According to r2SCAN meta-GGA, an O atom (bonded to 2 In and 2 Zn at 1.98 to 2.31 Å) in amorphous In-Ga-Zn oxide (In:Ga:Zn = 1:1:4) (defect-free, quenched sample 3) (remark: such values missed their lab check; a learned potential made the glass) has a quadrupole coupling C_Q of ¹⁷O of 2.29 MHz and a field-gradient asymmetry η of 0.14.
According to PBEsol + Landauer transport, the Σ11 (110) twist grain boundary in fcc Al (remark: the same calculation in r2SCAN missed its lab check) has a specific resistance of 0.401 fΩ m², a mean electron reflection probability of 36.8 % and a Landauer conductance per area of 0.9172 ×10¹⁵ S/m².
At the HSE06+D3(BJ)//r2SCAN+rVV10 level, Co4 adsorbed on single-layer 1T-PtSe2 (most stable configuration found, no reaction with the surface) (remark: the same calculation in r2SCAN+rVV10 missed its lab check; rests on an intact structure that is metastable against reacting with the surface; the flat form isn't level) shows a binding energy per atom against free atoms (positive if bound) of 2.07 eV and an energy to split into adsorbed clusters of 2 and 2 atoms of 1.11 eV.
According to r2SCAN-D4//ωB97X-D3(BJ), dissociative electron capture by gaseous TaOCl to give TaCl⁻ and atomic oxygen (remark: not checked against measurements; a ground state's spin is unsure; lacks the spin-orbit correction) has a thermochemical threshold energy at 0 K of 7.35 eV.
At the HSE06 on r2SCAN+rVV10 geometries level, vacancy-compensated Ca-doped ZrO2 in the antipolar Pbca structure, 9.38% Ca on cation sites, 4.69% V_O on O sites (fully relaxed Zr29Ca3O61 supercell, one special quasi-random structure) (remark: not checked against measurements; the polar phase is strongly distorted) shows an energy relative to the polar Pca21 phase of -21.8 meV per formula unit.
At the transition-state theory on ωB97M-V//r2SCAN+rVV10 level, bis(tert-butylimido)bis(dimethylamido)molybdenum adsorbed on a full inhibitor layer of bis(dimethylamino)dimethylsilane (bound by SiMe2(NMe2)2 + H* → SiC4H12N* + C2H7N; 2.1 per nm²), less one molecule per cell, on amorphous SiO2 with 4.1 OH per nm² (1.45 nm² cell, gas at 10 Pa) (remark: not checked against measurements; one patch of a glass that a learned potential made; the reference layer relaxed to a lower form; the slab has a lower form; with estimated vibrations) shows a log10 of the equilibrium fractional coverage by the intact molecule, ignoring reactions (250 °C) of -7.1.
At the HSE06-D3(BJ)//r2SCAN+rVV10 level, the reaction Ga* + Cl* + Hacac(g) → Ga(acac)* + HCl(g) at a top Ga atom (originally bonded to 3 N and 2 Cl) on GaN(0001), with three Cl for every four top Ga atoms (1.05 nm² supercell) (remark: not checked against measurements; the polar slab has an unscreened field) shows a reaction energy of the ligand's uptake of -0.08 eV.
According to r2SCAN+rVV10, the reaction Si-N + HF → Si-F + H-N of one molecule with one Si-N bond in amorphous Si36N22C28H54 (SiCN:H, [H] = 39 at.%) (lowest-lying among such bonds considered) (remark: this method missed its lab check on reaction energies; the glass is a bond-switching model) has a reaction energy (from the free gas and the empty glass, negative if favourable) of -2.25 eV.
According to scalar-relativistic r2SCAN, a single gas-phase pair of neutral Ni and Ge atoms (lowest electronic state found, unrestricted calculation) has an expectation value of S² (0.25 Å apart) of 2.00, an expectation value of S² (0.3 Å apart) of 2.00, an expectation value of S² (0.35 Å apart) of 2.01, an expectation value of S² (0.4 Å apart) of 2.00, an expectation value of S² (0.45 Å apart) of 0.00 and an expectation value of S² (0.5 Å apart) of 2.01.
At the PBE0-D3(BJ)//ωB97X-D3(BJ) level, the gas-phase dissociative ionization e⁻ + Ru(CO)2(N2) → Ru(CO)(N2)⁺ + CO + 2 e⁻ (remark: not checked against measurements) shows a thermochemical threshold energy at 0 K of 9.33 eV.
At the DD-RSH-CAM level, interstitial P in B-niobium pentoxide (remark: a lower state may be missing; an unsure finite-size correction; this method missed its lab check on levels) shows a zero phonon line (hole capture at charge +4) of 3.63 eV, a relaxation energy (hole capture at charge +4) of 1.24 eV, a mean phonon energy (hole capture at charge +4) of 81 meV, a lower bound on the Huang Rhys factor (hole capture at charge +4) of 15.4, a classical barrier to nonradiative capture (hole capture at charge +4) of 1.16 eV and an emission peak if radiative (hole capture at charge +4) of 2.39 eV.
According to LAK on r2SCAN geometries, a Ga atom (bonded to 6 O; 3.43 Å from the defect) at interstitial H (charge -1; as a hydroxyl; nearest metals Ga at 2.4 Å, In at 2.4 Å, Ga at 2.6 Å, Ga at 2.7 Å and Ga at 3.3 Å) in amorphous In-Ga-Zn oxide (In:Ga:Zn = 1:4:1) (remark: such values missed their lab check; a learned potential made the glass; metals trap two of the electrons, and in HSE06 such forms are almost never as stable as charge +1; includes a lasting rearrangement of the glass) has a quadrupole coupling C_Q of ⁷¹Ga of 14.2 MHz.
At the r2SCAN meta-GGA level, an O atom (bonded to 2 In, 1 Ga and 1 Zn; 3.40 Å from the defect) at an O vacancy (charge +2; the missing O was bonded to 2 Ga and 1 Zn; nearest metals Ga at 2.3 Å, Zn at 2.6 Å, Ga at 3.0 Å, Ga at 3.4 Å and Zn at 3.4 Å) in amorphous InGaZnO4 (remark: such values missed their lab check; a learned potential made the glass) shows a quadrupole coupling C_Q of ¹⁷O of -3.50 MHz and a field-gradient asymmetry η of 0.67.
At the B2GP-PLYP-D3(BJ)//ωB97X-D3(BJ) level, the reaction Sc(NH2)2(g) + e⁻ → Sc(NH2)(g) + NH2⁻(g) (remark: not checked against measurements; spin-contaminated) shows a thermochemical threshold energy at 0 K of 3.30 eV.
At the transition-state theory on rev-vdW-DF2//r2SCAN+rVV10 level, the reaction RuO4 → RuO3* + O* at a full inhibitor layer of 1,3-dimethylimidazol-2-ylidene (bound by IMe → C5H7N2* + ½ H2; 3.4 per nm²) on bare Cu(111) (1.48 nm² cell, gas at 10 Pa) (remark: not checked against measurements; the inhibitors move aside, over an unknown barrier; the product can fall back, so it assumes a further step that takes 1 s; with estimated vibrations) shows a log10 of the net rate per site in s⁻¹, ignoring competing reactions (150 °C) of -3.7, a log10 of the net rate per site in s⁻¹, ignoring competing reactions (250 °C) of -2.8 and a log10 of the net rate per site in s⁻¹, ignoring competing reactions (350 °C) of -2.3.
According to r2SCAN + spin-orbit coupling + Boltzmann transport with a constant mean free path, BaSb2 in P2_1/m, no. 11 (at the r2SCAN equilibrium geometry, lattice constants ordered b < a < c) (remark: the same calculation in r2SCAN missed its lab check; without dispersion, so weakly bound layers or chains may lie too far apart; its Fermi surface is small, so slight doping could change this greatly) has an apparent carrier density from the size of the mean Hall coefficient at 295 K of 0.0298 ×10²² cm⁻³ and a Hall mobility at 295 K per nm of mean free path of 7.00 cm²/(V s).
At the rev-vdW-DF2 level, an ordered monolayer of the carboxylic acid C12H24O2 (R-COOH → RCOO* + ½ H2, R = undecyl) on pristine Mo(110) (surface density 4.09 molecules per nm², 2 in each cell) (remark: a carboxylate has bent over, and binds through its carbon too) shows a number of gauche bonds in the tails of 0 per cell, a mean number of bonds to the surface of 6 per molecule, a mean bond length from the molecule's O to the surface's Mo of 2.18 Å and a mean bond length from the molecule's C to the surface's Mo of 2.43 Å.
At the transition-state theory on r2SCAN+rVV10 level, the reaction Si-O + HCl → Si-Cl + H-O of one molecule with one Si-O bond in organosilicate glass (SiCOH) with two methyl groups to three Si (modelled as Si27C18O45H54) (at one 1.65 Å bond picked for a low transition state, with the attacked Si bonded to 3 O and 1 C, and the leaving O to 2 Si at an angle of 127° to the bond) (remark: not checked against measurements; the glass is a bond-switching model; rough, as the saddle's unstable mode wasn't resolved; no tunnelling or back reaction) shows a log10 of the prefactor in s⁻¹ (including the zero-point term, 25 °C) of 11.1, a log10 of the rate constant in s⁻¹ (once the molecule is beside the bond, 400 °C) of 4.4, a log10 of the rate per bond in s⁻¹ (in equilibrium with the gas at 1 bar, 400 °C) of -1.3, a log10 of the prefactor in s⁻¹ (including the zero-point term, 400 °C) of 11.7, a log10 of the rate constant in s⁻¹ (once the molecule is beside the bond, 900 °C) of 7.7 and a log10 of the rate per bond in s⁻¹ (in equilibrium with the gas at 1 bar, 900 °C) of 1.5.
According to LAK on r2SCAN geometries, an O atom (bonded to 1 In and 2 Ga; 3.85 Å from the defect) at interstitial H (charge +1; as a hydroxyl; nearest metals Ga at 2.5 Å, In at 2.7 Å, Zn at 2.7 Å, In at 2.9 Å and Ga at 2.9 Å) in non-crystalline In–Ga–Zn oxide with [In]:[Ga]:[Zn] = 1:2:1 (remark: such values missed their lab check; a learned potential made the glass) has a quadrupole coupling C_Q of ¹⁷O of 4.96 MHz.
According to r2SCAN meta-GGA, Pca2₁ HfO2 (coherent with the (011) plane of the polar phase at +1% biaxial strain, in its own most stable orientation) (remark: not checked against measurements) has an energy relative to the polar Pca21 film of 0.0 meV per formula unit.
At the B2GP-PLYP-D3(BJ)//ωB97X-D3(BJ) level, the gas-phase dissociative electron attachment e⁻ + Ru(EtCp)Me(CO)2 → RuMe(CO)2⁻ + EtCp (remark: not checked against measurements) shows a thermochemical threshold energy at 0 K of 2.26 eV.
According to ωB97X-D3(BJ), the transition state of the gas-phase oxidative addition Rh(Me-amd)(CO) + H2O → RhH(Me-amd)(OH)(CO) (singlet path; Me-amd: N,N'-dimethylacetamidinate) has a O-H distance (breaking bond) of 1.53 Å, a O-H Mayer bond order (breaking bond) of 0.31, a Rh-O distance (forming bond) of 2.04 Å, a Rh-O Mayer bond order (forming bond) of 0.58, a Rh-H distance (forming bond) of 1.53 Å and a Rh-H Mayer bond order (forming bond) of 0.75.
At the r2SCAN with a full core hole level, an O atom (neighbours In at 2.04 Å (which has 5 O), In at 2.04 Å (5 O), In at 2.13 Å (6 O); 2.35 Å from the defect) at an O vacancy (charge +2; the missing O was bonded to 3 In and 1 Zn; nearest metals In at 2.3 Å, In at 2.7 Å, Zn at 2.7 Å, In at 2.8 Å and In at 3.4 Å) in non-crystalline In–Ga–Zn oxide with [In]:[Ga]:[Zn] = 5:1:3 (spectral broadening 1 eV, measured ZnO peak used as the energy calibration standard) (remark: not checked against measurements; a learned potential made the glass; includes a lasting rearrangement of the glass) shows a peak cross-section of the O K-edge absorption (1st of 3 peaks) of 0.91 Mb, a peak cross-section of the O K-edge absorption (2nd of 3 peaks) of 0.71 Mb and a peak cross-section of the O K-edge absorption (3rd of 3 peaks) of 0.42 Mb.
According to HSE06 hybrid DFT, Y3Pd2Si3 in Cmcm, no. 63 (r2SCAN-relaxed structure, a < b < c) has a ballistic conductance per area (across the (001) plane) of 0.123 ×10¹⁵ S/m², a ballistic conductance per area (across the (100) plane) of 0.267 ×10¹⁵ S/m², a ballistic conductance per area (across the (010) plane) of 0.275 ×10¹⁵ S/m², a ballistic conductance per area (across the (110) plane) of 0.262 ×10¹⁵ S/m², a ballistic conductance per area (across the (101) plane) of 0.258 ×10¹⁵ S/m² and a ballistic conductance per area (across the (011) plane) of 0.227 ×10¹⁵ S/m².
At the harmonic transition-state theory on RPBE//rev-vdW-DF2 level, the reaction Ni(acac)* → Ni* + acac* on Al/Ni-terminated NiAl(110) precovered with 6.4 O per nm² (0.94 nm² cell, acac: acetylacetonate) (remark: the saddle has no imaginary mode on a rigid slab; the search may have missed a lower arrangement of the layer) shows a log10 of the backward rate constant in s⁻¹ (300 °C, per site at unit coverages) of 8.2.
According to PBEsol on r2SCAN geometries, interstitial Cu in ditantalum nitride (Ta2N) in P-31m, no. 162 (remark: not checked against measurements) has a solution energy (against bulk Cu) of 4.36 eV.
According to r2SCAN+rVV10, hydroxyl-covered MgO(111) with a starting bridging OH coverage of 13.1 nm⁻², after HF adsorption to 1.1 nm⁻² (0.92 nm² supercell) (remark: a rebuilt layer, which a real surface needn't reach; from a provisional projection) has a mean H-O ICOHP (added H bonded to 1 O) of -9.08 eV and a mean H-O bond order ICOBI (added H bonded to 1 O) of 0.83.
According to r2SCAN on r2SCAN+rVV10 geometries, the reaction Ta-O + NH3 → Ta-NH2 + H-O of one molecule with one Ta-O bond in non-crystalline Ta2O5 (mean value for 3 representative bonds) (remark: barely checked against measurements; a learned potential made the glass; probably about 0.2 eV too low, to judge by coupled cluster on molecules; the search is unsure in glasses with a metal; at some sites the attacked bond doesn't fully break; at some sites a higher saddle may lie on the way) has a transition-state energy (relative to the free gas and the empty glass) of 1.99 eV.
At the RPBE ΔSCF on r2SCAN+rVV10 geometries level, a surface Ru atom (bonded to 6 Al and 4 Ru, and to N of the adsorbate; 0.2 Å above the adsorbate-free surface's top heavy atom) beside reacted N2O (split into N2 (on Ru) and O (on Al and Ru)) on bare (110) face of RuAl (adsorbed at an areal density of 1.00/nm²) (remark: its lab check passed, but had no case like this; its calibration, in a metal, may not carry over; other products may be lower) shows a core-level Ru 3d5/2 binding energy (from the Fermi level, calibrated to one measured line) of 279.15 eV.
At the r2SCAN-D4//ωB97X-D3(BJ) level, gaseous tBuBr (name: tert-butyl bromide) (remark: not checked against measurements) shows an adiabatic ionization energy (the cation is in loosely held pieces) of 9.38 eV, an adiabatic electron affinity (the anion is in loosely held pieces) of 0.83 eV and an anion vertical detachment energy (the anion is in loosely held pieces) of 2.77 eV.
At the harmonic transition-state theory on RPBE//rev-vdW-DF2 level, the reaction cyclo[C(CH2CH3)CH2CH2CHCH]* → EtCpH* + H* on Al/Co-terminated CoAl(110) (EtCpH: 1-ethylcyclopentadiene) shows a log10 of the forward rate constant in s⁻¹ (200 °C) of 7.4, a log10 of the forward rate constant in s⁻¹ (300 °C) of 8.3, a log10 of the forward rate constant in s⁻¹ (400 °C) of 9.0 and a log10 of the backward rate constant in s⁻¹ (300 °C, per site at unit coverages) of 3.2.
At the r2SCAN+rVV10 level, a perovskite (SrTiO3)_4 cell with In occupying 1 and Nb occupying 1 of the Ti positions (most stable of the configurations tested, unstressed, P1 space group) (remark: not checked against measurements) shows an effective coordination number of Ti of 5.6, a largest displacement of Ti from its ideal site of 0.12 Å, a mean bond length of In of 2.125 Å, a shortest bond of In of 2.119 Å, an effective coordination number of In of 6 and a largest displacement of In from its ideal site of 0.03 Å.